{"compound": "lithium gallium phosphide (Li3GaP2)", "space_group": "Ibam, #72", "method": "r²SCAN", "m_e* [m_0]": 0.38}
{"compound": "manganese tin oxide (Mn3SnO8)", "space_group": "P6_3mc, #186", "method": "r2SCAN+U", "m_e* [m_0]": 1.40}
{"compound": "CaCuScSe3", "space_group": "Cmcm", "method": "r²SCAN", "m_e* [m_0]": 0.84}
{"compound": "rubidium calcium lead bromide (Rb3CaPb2Br9)", "space_group": "P-3m1, #164", "method": "r2SCAN+rVV10", "m_e* [m_0]": 0.54}
{"compound": "RbLiB2H8", "space_group": "Cmc2_1, #36", "method": "r²SCAN", "m_e* [m_0]": 0.63}
{"compound": "strontium bromide", "space_group": "P4/n, #85", "method": "r2SCAN+rVV10", "m_e* [m_0]": 0.55}
{"compound": "francium potassium manganese chloride (FrKMnCl4)", "space_group": "P2_1/m, #11", "method": "r2SCAN+U+rVV10", "m_e* [m_0]": 0.46}
{"compound": "β-sodium gallate", "method": "r²SCAN", "m_e* [m_0]": 0.38}